{"compound": "Sc2RuAu", "space_group": "P4/mmm", "system": "(101) face, outermost layer a half layer of Ru, subsurface Sc", "method": "r2SCAN meta-GGA", "work function [eV]": 3.44}
{"compound": "MgZrO3", "space_group": "R3c", "system": "(11-20) surface, ending in half a plane of O over O, half a plane of O and Mg2Zr2, from the bulk band edges", "method": "r2SCAN meta-GGA", "electron affinity [eV]": 2.11}
{"compound": "ordered MgSn0.5Ge0.5P2", "space_group": "I-4", "system": "vacant Mg site (Va(Mg)), at (0, 0, 0), Wyckoff 2a", "method": "r2SCAN with HSE06 band edges", "transition level above valence band (+2/+1) [eV]": 0.70, "transition level below conduction band (+2/+1) [eV]": 1.58, "transition level above valence band (-1/-2) [eV]": 0.99, "transition level below conduction band (-1/-2) [eV]": 1.28}
{"compound": "Sc6Ru5Si", "space_group": "Cmmm", "system": "(001) face, outermost layer Ru2Si, subsurface 3 Sc and, on the other side, outermost layer 3 Sc, subsurface 3 Ru", "method": "r2SCAN meta-GGA", "mean surface energy [J/m²]": 2.07, "mean tensile surface stress averaged over directions [N/m]": 1.8}